MACE-MPA-0 (machine-learned potential) run on NiFe2 (space group C2/m), ε_biax = -0.5% in the (001) plane finished: average volume per atom = 11.5 Å^3/atom